At the r²SCAN level, a dilute Co solute in orthorhombic PtSi (space group Pnma) (remark: it replaces Pt; with a chemical potential of -1.38 eV for the replaced atom) shows an enthalpy of solution from the pure element of -0.99 eV.
At the r²SCAN level, dilute N on the O site (N_O) in IrRu7O16 (space group Immm) (remark: with a chemical potential of -1.46 eV for the replaced atom) shows an enthalpy of solution from the pure element of 0.97 eV.